Calculated properties

Q: What does r2SCAN+U shifted to the HSE06 gap give for NiRhF6 (space group Fm-3m, cubic)?
A: The α at 589 nm (direct transitions only) is 1.2 per μm and the theoretical maximum power conversion efficiency of a 0.5 μm thick solar cell from direct absorption is 7.0 %.

Task: estimate the r2SCAN result for La2AuAl7 (space group P-4m2, tetragonal).
Answer: per-atom electron population of the occupied Al(3p) states 2.2 and occupied Al 3p band center relative to the Fermi level -3.43 eV

Q: What does r2SCAN give for LaAl4 (space group I4/mmm, tetragonal)?
A: The absorptive part of the interband relative permittivity at 3 eV is 19 and the absorptive part of the interband relative permittivity at 5 eV is 7.2.

Task: estimate the r2SCAN result for HfFeIrSn (space group F-43m).
Answer: λ at the reflectance dip 570 nm and dip reflectance 39 %

Q: What does r2SCAN give for Pd13Al5 (space group C2/m, monoclinic)?
A: The per-atom electron population of the occupied Pd(4d) states is 9.4, the occupied Pd 4d band center relative to the Fermi level is -3.10 eV, the per-atom electron population of the occupied Al(3p) states is 1.9 and the occupied Al 3p band center relative to the Fermi level is -4.00 eV.

Task: estimate the r2SCAN+rVV10 result for C3H5N9O4 (space group P21/m, monoclinic).
Answer: per-atom electron population of the occupied N(2p) states 3.0 and mean energy of the filled nitrogen 2p states measured from the valence band edge -5.60 eV

Task: estimate the r2SCAN result for CuAsSe (space group P-3m1, trigonal) (remark: metallic, and in good metals electrons carry most of the heat).
Answer: electronic thermal conductivity at room temperature from the Wiedemann–Franz law (PBEsol) 15 W/(m K), Pugh's ratio B/G 3.44, longitudinal sound velocity 4.20 km/s, transverse elastic wave velocity v_t 1.92 km/s, average sound speed v_avg 2.16 km/s, Debye temperature 232 K and minimum lattice thermal conductivity 0.58 W/(m K)

Q: What does r2SCAN give for Sc3InO (space group Cmcm, orthorhombic)?
A: The N(E_F) is 0.38 per eV per atom.

Q: What does r2SCAN+SOC give for Cu2ZrS3 (space group P21/m)?
A: The SOC-induced valence-band spin splitting is 0.00 meV, the valence-band linear Rashba/Dresselhaus spin-splitting coefficient is 0.00 eV Å, the CB spin splitting is 0.00 meV and the conduction-band spin-splitting coefficient α is 0.00 eV Å.

Task: estimate the r2SCAN result for Ni3PS (space group P21/m).
Answer: CIELAB lightness L* 76, colour parameter a* 0.00, b* coordinate in CIELAB colour space 7 and CIELAB chroma 7

Task: estimate the r2SCAN+rVV10 result for Cs2ZrSe3 (space group Cmcm, orthorhombic).
Answer: hole effective mass along the c axis 0.22 m0, b-axis hole mass m_h,b 2.8 m0 and a-axis hole mass m_h,a 24 m0

Task: estimate the r2SCAN result for Sr2CrPt3As4 (space group P-4m2).
Answer: average Bader volume per Sr atom 17.9 Å^3, average Bader volume per Cr atom 14.1 Å^3, average Bader volume per Pt atom 23.4 Å^3 and average Bader volume per As atom 20.1 Å^3

Q: What does r2SCAN+rVV10 give for Hg5Sb2Br5 (space group P-1, triclinic)?
A: The Drude plasma energy ħΩ_p is 3.12 eV, the square root of the mean-square Fermi velocity is 9.79 ×10⁵ m/s, the bulk resistivity × electron mean free path is 50.0 ×10⁻¹⁶ Ω m², the minimum plasma frequency is 0.45 eV, the maximum Drude plasma frequency is 5.29 eV and the ρ × λ (best axis) is 17.4 ×10⁻¹⁶ Ω m².

Q: What does r2SCAN give for AgAl (space group R-3m, rhombohedral)?
A: The N(E_F) is 0.25 per eV per atom.

Task: estimate the r2SCAN result for La2Pd5P2 (space group P4/mmm, tetragonal).
Answer: N(E_F) 0.23 per eV per atom

Task: estimate the r2SCAN result for Y4GaS3 (space group I4/mmm, tetragonal).
Answer: reflectance at a wavelength of 450 nm 33 %, reflectance at a wavelength of 550 nm 39 %, reflectance at a wavelength of 633 nm 44 % and reflectance at a wavelength of 650 nm 45 %